DFT results

## B substituting for Si at the coincidence interface of tetragonal MoSi₂(110) with N-terminated TiN(111), one solute atom per 0.71 nm², matched at 4:9 surface cells, rotated by 0.1°, TiN strained by 0.9% and 0.6%
DFT (r2SCAN) results
remark: not checked against measurements; an idealized interface, with no sites tried inside the TiN; the solute relaxes over 1 Å off that site
segregation energy from a substitutional site in bulk MoSi2 (negative if bound) (most stable site): -0.94 eV